Q: What does r²SCAN give for the substitutional-interstitial Cl-H pair (Cl on the Mo site) in Mo [Im3̄m, cubic] (108-site supercell, 2.89 Å apart, sharing no host neighbours, H beside 4 Mo)?
A: The change in total relaxation volume on association of the two defects is 0.3 Å3, the largest displacement among the host lattice atoms is 0.13 Å, the q_Bader(Cl) is -0.79 e, the shortest Cl-Mo interatomic distance is 2.49 Å, the offset Δr(Cl) from the lattice site is 0.42 Å and the q_Bader(H) is -0.54 e.

Q: What does r²SCAN give for interstitial carbon paired with off-centre substitutional fluorine on the rhodium site in Rh [Fm3̄m, cubic] (108-site supercell, 2.52 Å apart, sharing no host neighbours, C beside 5 Rh, F beside 4 Rh)?
A: The change in total relaxation volume on association of the two defects is -0.8 Å3, the largest displacement among the host lattice atoms is 0.09 Å, the q_Bader(C) is -0.46 e, the shortest C-Rh interatomic distance is 1.97 Å, the q_Bader(F) is -0.68 e and the shortest F-Rh interatomic distance is 2.27 Å.

Q: What does r²SCAN give for the defect pair of interstitial hydrogen and off-center chlorine substituting for ruthenium in Ru [P6₃/mmc, hexagonal] (96-site supercell, 2.37 Å apart, sharing no host neighbours, Cl beside 3 Ru, H beside 5 Ru)?
A: The change in total relaxation volume on association of the two defects is -0.2 Å3, the largest displacement among the host lattice atoms is 0.13 Å, the q_Bader(Cl) is -0.46 e, the shortest Cl-Ru interatomic distance is 2.23 Å, the offset Δr(Cl) from the lattice site is 0.60 Å and the q_Bader(H) is -0.21 e.

Task: estimate the r²SCAN result for the substitutional-interstitial Co-H pair (Co on the Cu site) in Cu [Fm3̄m, cubic] (108-site supercell, 3.15 Å apart, sharing 3 host neighbours, H beside 6 Cu).
Answer: change in total relaxation volume on association of the two defects 0.0 Å3, largest displacement among the host lattice atoms 0.04 Å, q_Bader(Co) 0.19 e, shortest Co-Cu interatomic distance 2.52 Å, offset Δr(Co) from the lattice site 0.02 Å and q_Bader(H) -0.28 e

Q: What does r²SCAN give for a pair of carbon and hydrogen interstitials in intermetallic RuAl [Pm3̄m, cubic] (CsCl type structure, 108-site supercell, 2.84 Å apart, sharing 1 host neighbour, C beside 2 Al and 4 Ru, H beside 2 Ru and 2 Al)?
A: The change in total relaxation volume on association of the two defects is 0.0 Å3, the largest displacement among the host lattice atoms is 0.45 Å, the q_Bader(C) is -1.54 e, the shortest C-Al interatomic distance is 1.92 Å, the q_Bader(H) is -0.53 e and the shortest H-Ru interatomic distance is 1.68 Å.

Task: estimate the r²SCAN result for the C-H pair (C off-centre on a vacant Ni site and interstitial H) in NiSi [Pnma] (MnP type structure, 96-site supercell, 2.57 Å apart, sharing 1 host neighbour, C beside 4 Si and 1 Ni, H beside 2 Ni and 2 Si).
Answer: change in total relaxation volume on association of the two defects -0.6 Å3, largest displacement among the host lattice atoms 0.34 Å, q_Bader(C) -2.49 e, shortest C-Si interatomic distance 1.89 Å, offset Δr(C) from the lattice site 0.95 Å and q_Bader(H) -0.42 e